Computed values

CuMnO2 (C2/m), transition: Néel by HSE06 fit to orders, Monte Carlo (remark: from a model that lacks a coupling along its rows) → antiferromagnetic ordering temperature T_N by HSE06 total-energy mapping 31 K [observed: Néel temperature = 65 K (crednerite)]